Calculated properties

r2SCAN+SOC run on BeHg₃Te₂S₂ (space group Cmm2, No. 35) (remark: doubtful: the cell and its end members may not have kept one structure) finished: alloy formation enthalpy from the P-43m parent compounds BeHg₃Te₄ and BeHg₃S₄ = 31.67 meV per atom